{"compound": "reaction Ir(acac)(CO)2* → Ir(CO)2* + acac* on Ir(111) precovered with 2.5 acac per nm²", "system": "1.61 nm² cell, acac: acetylacetonate", "method": "RPBE//rev-vdW-DF2", "remark": "DFT didn't follow the whole path", "transition-state level on the energy profile, with the gas-phase reactant as zero [eV]": 3.68, "change in apparent activation energy relative to the clean surface, both measured from the gas phase [eV]": 3.17}
{"compound": "amorphous phase of In-Ga-Zn-O with 4:1:1 cation stoichiometry", "system": "O atom (neighbours Ga at 1.87 Å (which has 5 O), In at 2.08 Å (6 O), In at 2.14 Å (5 O); 2.56 Å from the defect) at an O vacancy (charge 0; the missing O was bonded to 3 In and 1 Zn; nearest metals In at 1.7 Å, In at 2.1 Å, Zn at 2.3 Å, In at 2.4 Å and Zn at 3.3 Å), 1 eV broadening, energy scale calibrated to ZnO's measured peak", "method": "LAK with a full core hole on r2SCAN geometries", "remark": "not checked against measurements; a learned potential made the glass; it may ionize in a larger cell", "O K-edge XAS peak cross-section (1st of 3 peaks) [Mb]": 1.21, "σ_peak (O K-edge, 2nd of 3 peaks) [Mb]": 0.75, "peak absorption cross section σ_peak at the oxygen K edge (3rd peak out of 3) [Mb]": 0.41}
{"compound": "reaction Rh(MeCp)* + H* → Rh* + MeCpH* on Rh(111)", "system": "MeCpH: 1-methylcyclopentadiene", "method": "rev-vdW-DF2", "remark": "this method missed its lab check; the saddle is only one stage's, and another may be higher; DFT didn't follow the whole path", "activation barrier with respect to the separately adsorbed reactants [eV]": 1.19}
{"compound": "gas-phase dissociative electron attachment e⁻ + IrH(chd) → Ir(chd) + H⁻", "system": "chd: 1,3-cyclohexadiene", "method": "B2GP-PLYP-D3(BJ)//ωB97X-D3(BJ)", "remark": "not checked against measurements", "thermochemical threshold at 0 K [eV]": 3.22}
{"compound": "gas-phase dissociative ionization e⁻ + MoCl4(OtBu) → MoCl4 + OtBu⁺ (rearranged) + 2 e⁻", "method": "B2GP-PLYP-D3(BJ)//ωB97X-D3(BJ)", "remark": "not checked against measurements", "thermochemical threshold at 0 K [eV]": 8.64}
{"compound": "RuAl(100) slab with one Sc atom substituted at the Ru site 4.3 Å below its Al-terminated surface", "method": "RPBE on rescaled rev-vdW-DF2 geometries", "remark": "the same calculation in rev-vdW-DF2 missed its lab check on pure metals", "Sc_Ru defect formation energy with chemical potentials from solid Sc and solid Ru [eV]": 0.30}
{"compound": "H-Si(110) surface with each top Si atom singly terminated", "system": "etch step (*Si)(*SiH)SiF2 + HF(g) + H2O(g) → (*SiH)SiF3 + *SiH + H2O(g) (HF breaking the Si-Si back bond, with H2O as the proton's relay; once the site has reacted with 1 HF), 1.25 nm² cell", "method": "r2SCAN+rVV10", "remark": "its k-points omit Γ, so the gap may be too wide", "HOMO level of the slab before the etch step (E_vac = 0) [eV]": -5.50, "vacuum-aligned LUMO level of the starting slab [eV]": -3.45, "vacuum-referenced energy of the slab's highest occupied state after reaction and desorption of any volatile product [eV]": -5.77, "E_LUMO − E_vac of the slab (after the step, any gaseous product desorbed) [eV]": -3.66}
{"compound": "the gas-phase protolysis WCl6 + CH3OH → W(CH3O)Cl5 + HCl", "method": "transition-state theory with Eckart tunneling on PBE0-D3(BJ)//ωB97X-D3(BJ) (ωB97X-V for some structures)", "remark": "the same calculation in ωB97M-V missed its lab check on rates; part of the path wasn't followed, so the barrier may be higher", "log10 of the bimolecular rate constant in cm³/(molecule·s) at 100 °C (high-pressure limit)": -23.3, "log10 of the bimolecular rate constant in cm³/(molecule·s) at 200 °C (high-pressure limit)": -21.2, "log10 of the bimolecular rate constant in cm³/(molecule·s) at 300 °C (high-pressure limit)": -19.9, "log10 of the bimolecular rate constant in cm³/(molecule·s) at 400 °C (high-pressure limit)": -18.9}
{"compound": "gaseous HfBr2⁺", "system": "doublet, cation of: hafnium dibromide", "method": "ωB97X-D3(BJ)", "harmonic vibrational frequency of mode 1 of 3 (ascending order) [cm-1]": 66, "harmonic vibrational frequency of mode 2 of 3 (ascending order) [cm-1]": 306, "harmonic vibrational frequency of mode 3 of 3 (ascending order) [cm-1]": 322}
{"compound": "amorphous phase of In-Ga-Zn-O with 3:1:1 cation stoichiometry", "system": "O atom (bonded to 1 In, 1 Ga and 2 Zn; 2.99 Å from the defect) at an O vacancy holding one H (charge -1; as H on metal; the missing O was bonded to 2 In and 1 Zn; nearest metals In at 1.6 Å, In at 2.1 Å, In at 2.2 Å, Zn at 2.6 Å and Zn at 3.1 Å)", "method": "r2SCAN", "remark": "not checked against measurements; a learned potential made the glass; it may ionize in a larger cell; metals trap two of the electrons, and in HSE06 such forms are almost never as stable as charge +1; without the cell's charged background, about 0.2 eV higher per unit of positive charge; with the core hole its sign may differ", "initial-state O 1s core-level shift (CLS) from the mean O binding energy in the defect-free film [eV]": 0.96, "initial-state ΔBE(O 1s) vs. the same atom without the defect [eV]": 0.14}
{"compound": "amorphous phase of In-Ga-Zn-O with 5:1:6 cation stoichiometry", "system": "O atom (bonded to 3 In and 1 Zn; 3.64 Å from the defect) at interstitial H (charge +1; as a hydroxyl; nearest metals Zn at 2.5 Å, In at 2.6 Å, In at 2.7 Å, In at 3.1 Å and Ga at 3.2 Å)", "method": "HSE06 on r2SCAN geometries", "remark": "such values missed their lab check; a learned potential made the glass; the sign means little, as η is near 1", "nuclear quadrupole coupling constant C_Q of ¹⁷O [MHz]": -2.41}
{"compound": "HfO2 (Pca2₁) doped with Ce at 6.25% of the cation sublattice", "system": "clamped to the polar phase's (001) plane at -2% biaxial strain, in its own lowest orientation, one quasi-random Hf30Ce2O64 cell", "method": "PBEsol", "remark": "not checked against measurements", "energy referenced to the polar Pca21 film [meV per formula unit]": -23.4}
{"compound": "the gas-phase reaction GaMe2(NiPr2) → GaHMe2 + iPrN=CMe2", "method": "ωB97M(2)//PBE0-D3(BJ)", "remark": "not checked against measurements", "reaction enthalpy change, ΔH_rxn (298 K) [kJ mol⁻¹]": 117.1}
{"compound": "α-cristobalite SiO2(101) with 4.9 F per nm²", "system": "ligand transfer F* + SiCl4 → Cl* + SiFCl3, which hands Cl to a top Si atom (originally bonded to 3 O and 1 F), 1.63 nm² cell", "method": "RPBE//r2SCAN+rVV10", "remark": "not checked against measurements", "adsorption energy before reaction (negative if bound) [eV]": 0.25, "reaction energy from the separated reactants to the separated products [eV]": 0.06, "energy of the adsorbed product state with respect to the separated reactants [eV]": 0.27, "desorption energy (E_des) of the gas-phase product [eV]": -0.21}
{"compound": "N dangling bond bonded to two Si and one Ga, close to the interface of Si3N4 on polar GaN faces", "system": "1.3 Å into the amorphous Si3N4 from interface 1, the Ga face, (0001), of GaN against Si3N4, total charge 0, reaction: N-H + H′2 → N-H′ + HH′", "method": "HISS", "remark": "one path at one site in one model; an end point may not be fully relaxed; more than one step, with one saddle converged; the path dips below its end; not checked against measurements", "reverse energy barrier [eV]": 1.28}
{"compound": "monoclinic ZrO2", "space_group": "P21/c, monoclinic", "system": "oxygen vacancy next to a substitutional fluorine impurity at the oxygen site (V_O–F_O), charge 0, spin 1/2, on the O site with 4 Zr at a mean 2.21 Å and the O site with 3 Zr at a mean 2.09 Å, about C1 symmetry, nucleus: Zr with 6 O at 2.09 to 2.26 Å, 3.34 Å from the atom with the most spin", "method": "DD-PBE0 on HSE06 geometries", "remark": "hardly checked against measurements for such a metal; the orbital term is left out, and may be large; the isotropic part lacks core polarization", "⁹¹Zr dipolar hyperfine term T (A∥ = a_iso + 2T) [MHz]": -6.45}